{"compound": "clean m-HfO2(-111)", "system": "C atom (in C4H10N; bonded to N and 3 C) of reacted SiH2(NHtBu)2 (split into C4H12NSi (on Hf and O) and C4H10N (on Hf)), adsorbed at a surface density of 0.76 × 10¹⁴ per cm²", "method": "PBEsol ΔSCF on r2SCAN+rVV10 geometries", "remark": "not checked against measurements; other products may be lower", "core-level C 1s binding-energy shift (relative to C bonded to N and 3 C in gaseous SiH2(NHtBu)2) [eV]": -0.50}
{"compound": "an isolated pair of neutral Xe and Hf atoms", "system": "lowest electronic state found, spin-unrestricted", "method": "scalar-relativistic r2SCAN", "remark": "spin-contaminated, so the true ground state's may differ", "twice the total spin projection (2S_z) at 2.4 Å": 2}
{"compound": "the aqueous cleavage of the Ga-N bond of [Ga(OH)3-NH2]⁻ (a cluster model of GaN in an alkali) by HF2⁻", "system": "3 further explicit waters, etchant at 1 mol/L, a path on which the metal first binds the new group", "method": "ωB97M-V/C-PCM//B3LYP-D4", "remark": "this method missed its lab check; the change with temperature is unreliable; continuum solvation is poor at so high a charge; the metal has fewer neighbors than in many solids, so may react far more easily than its film; the metal may hold too few waters; ωB97M-V's barriers on metals are below measured ones", "base-10 logarithm of the per-bond Eyring rate in s⁻¹ at 80 °C and an etchant concentration of 1 mol L⁻¹": 11.3}
{"compound": "the reaction Al(CH3)* + H* → Al* + CH4* on Al-terminated RuAl(100)", "method": "rev-vdW-DF2", "remark": "this method puts whole depositions too far uphill", "reaction energy with each species adsorbed separately [eV]": -0.24}
{"compound": "cobalt metal", "space_group": "P6_3/mmc, no. 194", "system": "(0001) cleavage through a layer of substitutional Sc on Co sites, 1 Sc per 4 primitive in-plane unit cells (planar density 4.78 × 10¹⁴ cm⁻²), electrically neutral cell, fracture plane between layers initially 1.98 Å apart", "method": "r2SCAN+rVV10 on rescaled PBEsol geometries", "remark": "the same calculation in PBEsol missed its lab check", "change in relaxed work of separation per Sc atom (bulk-to-surface segregation energy, negative if embrittling) [eV]": -1.41, "relative change in relaxed work of separation with respect to the pure crystal [%]": -21.1}
{"compound": "Ti(NH2)Br2 adsorbed on TiN(100) exposing both N and Ti atoms", "method": "rev-vdW-DF2", "remark": "this method missed its lab check", "formation energy referenced to solid Ti and gas-phase HBr, NH3 and H2 [eV]": -5.36}
{"compound": "Si-N bond breaking by HF2⁻(aq) in SiCN modeled as a Si(NH2)3-N(CH3)SiH3 cluster", "system": "3 additional explicit H₂O, etchant at 1 mol L⁻¹, associative reaction path", "method": "PBE0-D3(BJ)/SMD//B3LYP-D4", "remark": "this method missed its lab check; the change with temperature is unreliable; probably overstates the barrier, as another protonated group would leave first; ωB97M-V's Si-N barriers are far below those from measured etch rates", "base-10 logarithm of the per-bond Eyring rate in s⁻¹ at 80 °C and an etchant concentration of 1 mol L⁻¹": 4.0}
{"compound": "gaseous SnCl(NH2)3⁻", "system": "doublet, anion of: triamidochlorotin", "method": "ωB97X-D3(BJ)", "zero-point energy correction [eV]": 2.072}
{"compound": "clean platinum (111) surface", "system": "aniline adsorbed, 1.07 nm² supercell", "method": "transition-state theory on r2SCAN+rVV10", "remark": "its electronic state is in doubt", "activation energy of non-dissociative desorption at 250 °C (Arrhenius) [eV]": 2.62, "log10 of the prefactor of molecular desorption in s⁻¹ at 250 °C": 19.7, "log10 of the rate constant for non-dissociative desorption in s⁻¹ at 150 °C": -11.6, "log10 of the rate constant for non-dissociative desorption in s⁻¹ at 250 °C": -5.6, "log10 of the rate constant for non-dissociative desorption in s⁻¹ at 350 °C": -1.5, "log10 of the rate constant for non-dissociative desorption in s⁻¹ at 450 °C": 1.4}
{"compound": "interstitial Rh impurity in hydrogenated silicon carbonitride dielectric (amorphous SiCN:H, [H] = 39 at.%)", "system": "q = 0 e, averaged over the simulation cells", "method": "r2SCAN+rVV10 on r2SCAN geometries", "remark": "not checked against measurements; the glass is a bond-switching model", "effective migration barrier over 10 Å, measured from the lowest site [eV]": 1.79}
{"compound": "planar-constrained hexagonal h-AlN with 33.3% of the cations replaced by Mg and 16.7% by V", "system": "stress-free, Al24Mg16V8N48 SQS supercell, one configuration", "method": "r2SCAN+rVV10", "remark": "not checked against measurements", "ΔE vs. wurtzite (B4) [meV per formula unit]": 32.0}
{"compound": "unsupported 5-cation-layer ZrO2 (110) slab cleaved from the tetragonal P42/nmc phase", "system": "3.6 x 3.6 x 5.2 Å reference cell for hkl, uncovered surfaces, symmetry kept fixed", "method": "r2SCAN+rVV10", "remark": "not checked against measurements; keeps its phase only while its symmetry is held", "cation layer 1–2 spacing (surface layer = 1, avg. of both sides) [angstrom]": 2.600, "cation layer 2–3 spacing (surface layer = 1, avg. of both sides) [angstrom]": 2.573}
{"compound": "SiO2 on InGaZnO4 (both amorphous)", "system": "Si atom (bonded to 4 O at 1.57 to 1.70 Å; 2.1 Å from the defect's centre; 1.2 Å into the amorphous SiO2 from the interface) at an O vacancy with added 2 H (charge +4; 0.8 Å into the amorphous SiO2 from the interface) in a stack", "method": "PBEsol ΔSCF on HSE06 geometries", "remark": "atoms' shifts narrowly missed their lab check; one small model of the interface; includes a wider rearrangement of the stack; the passivant doesn't stay bonded at the defect; the frozen core made Si's shifts 12% too large in test molecules", "ΔEB(Si 2p) relative to the same atom in the defect-free system [eV]": 1.37, "Si 2p core-level shift in the initial-state approximation, with respect to the same atom in the absence of the defect [eV]": 1.50, "final-state (screening) contribution to the Si 2p binding energy shift relative to the same atom in the defect-free structure [eV]": -0.13}
{"compound": "bare Mo(110) substrate", "system": "ordered monolayer of the phosphonic acid C4H11O3P (R-PO(OH)2 → RPO3* + H2, R = butyl), 1-molecule cell, 4.77 molecules/nm²", "method": "rev-vdW-DF2", "remark": "not checked against measurements", "average reaction energy per adsorbate (uncoated surface and gas as reference, negative = favourable) [eV]": -3.43, "energy change per unit area on reaction of the gas with the uncoated surface (negative if energy is released) [eV/nm²]": -16.3, "work function Φ of the uncoated substrate [eV]": 4.83}
{"compound": "amorphous indium zinc oxide with an atomic In:Zn ratio of 5:1", "system": "In atom (bonded to 4 O; 3.72 Å from the defect) at an O vacancy (charge 0; the missing O was bonded to 3 In; nearest metals In at 1.9 Å, In at 2.5 Å, In at 2.5 Å, In at 3.1 Å and In at 3.3 Å)", "method": "DFT-r2SCAN", "remark": "not checked against measurements; a learned potential made the glass; it may ionize in a larger cell; with the core hole its sign may differ", "initial-state contribution to the In 1s binding energy shift from the average over In atoms in the defect-free film [eV]": -0.39, "change in the atom's initial-state In 1s binding energy on introducing the defect [eV]": -0.22}
{"compound": "aqueous oxidation of the Si-Si bond of SiH2(SiH3)-SiH3 (a cluster model of silicon) by H2O2 with H3O⁺", "system": "3 additional explicit water molecules, 1 M preassociated etchant, single-step oxidation", "method": "ωB97M-V/SMD//B3LYP-D4", "remark": "this method missed its lab check", "Gibbs free energy of the reactant complex relative to the separated reactants at 25 °C [kJ mol⁻¹]": 23.0, "G(product complex) − G(separated reactants) at 25 °C [kJ mol⁻¹]": -472.6}
{"compound": "an extra Mo atom in porous organosilicate glass (SiCOH) with two methyl groups to three Si", "system": "mean over cells' lowest sites", "method": "PBEsol on r2SCAN geometries", "remark": "not checked against measurements; the glass is a bond-switching model", "(+2/+1) CTL above the VBM [eV]": 1.13, "(+1/0) CTL above the VBM [eV]": 3.38}
{"compound": "ZrSiO4", "space_group": "I41/amd", "system": "vacancy of Zr, charge -3, spin 1/2, about Cs symmetry, nucleus: Si with 4 O at 1.58 to 1.66 Å, 3.24 Å from the atom with the most spin", "method": "DFT-HSE06", "remark": "this charge is never the stable one; the state is in doubt; the isotropic part lacks core polarization", "smallest-magnitude principal value of the ²⁹Si hyperfine tensor [MHz]": -0.06, "intermediate-magnitude principal value of the ²⁹Si hyperfine tensor [MHz]": 0.96, "²⁹Si HF tensor principal value Aii (largest in magnitude) [MHz]": 1.05}
{"compound": "amorphous gallium zinc oxide with an atomic Ga:Zn ratio of 5:1", "system": "O atom (bonded to 3 Ga; 3.92 Å from the defect) at an O vacancy holding one H (charge -1; as H on metal; the missing O was bonded to 3 Ga; nearest metals Ga at 1.5 Å, Ga at 1.7 Å, Ga at 1.9 Å, Ga at 3.3 Å and Ga at 3.5 Å)", "method": "DFT-r2SCAN", "remark": "such values missed their lab check; a learned potential made the glass; metals trap two of the electrons, and in HSE06 such forms are almost never as stable as charge +1", "oxygen-17 quadrupolar coupling C_Q [MHz]": 6.39, "quadrupolar asymmetry": 0.39}
{"compound": "tetragonal (P42/nmc) Hf0.5Zr0.5O2 with In on 3.12% of the cation sites and Ta on 3.12% of the cation sites", "system": "stress-free, one quasi-random Hf15Zr15InTaO64 cell", "method": "DFT-PBEsol", "remark": "not checked against measurements", "pseudocubic lattice parameter, shortest axis [angstrom]": 5.058, "intermediate edge length of the pseudocubic cell [angstrom]": 5.059, "maximum pseudocubic lattice parameter [angstrom]": 5.186}
{"compound": "an isolated pair of neutral Sc and In atoms", "system": "lowest electronic state found, head-on collision, by centre-of-mass energy", "method": "scalar-relativistic MP2", "remark": "not checked against measurements; less sure, as one determinant describes the pair poorly", "r_min at 3 eV [angstrom]": 2.017}
{"compound": "the reaction Ru(CH3C(O)CHC(CH2)O)* → Ru* + CH3C(O)CHC(CH2)O* on Ru(0001)", "method": "harmonic transition-state theory on r2SCAN+rVV10//rev-vdW-DF2", "remark": "the same calculation in rev-vdW-DF2 missed its lab check on barriers", "log10 kf(200 °C) in s⁻¹": 7.1, "log10 kf(300 °C) in s⁻¹": 8.0, "log10 kf(400 °C) in s⁻¹": 8.7, "log₁₀(k_−1/s⁻¹), reverse step, per site with θ = 1 for each reacting adsorbate, T = 300 °C": 7.8}
{"compound": "amorphous 1:2:1 indium-gallium-zinc oxide", "system": "O atom (bonded to 3 In; to 4 In without the defect; 3.28 Å from the defect) at an O vacancy holding one H (charge -1; as H on metal; the missing O was bonded to 3 In and 1 Ga; nearest metals Ga at 2.3 Å, In at 2.3 Å, In at 2.4 Å, In at 2.5 Å and Zn at 3.1 Å)", "method": "DFT-r2SCAN", "remark": "not checked against measurements; a learned potential made the glass; it may ionize in a larger cell; metals trap two of the electrons, and in HSE06 such forms are almost never as stable as charge +1; includes a lasting rearrangement of the glass; without the cell's charged background, about 0.2 eV higher per unit of positive charge; with the core hole its sign may differ", "initial-state contribution to the O 1s binding energy shift from the average over O atoms in the defect-free film [eV]": -0.25, "change in the atom's initial-state O 1s binding energy on introducing the defect [eV]": -0.15}
{"compound": "amorphous 2:1:2 indium-gallium-zinc oxide", "system": "O atom (bonded to 2 In and 2 Zn at 1.97 to 2.29 Å), quenched sample no. 4, free of defects", "method": "r2SCAN with semicore states", "remark": "such values missed their lab check; a learned potential made the glass", "oxygen-17 quadrupolar coupling C_Q [MHz]": 2.45}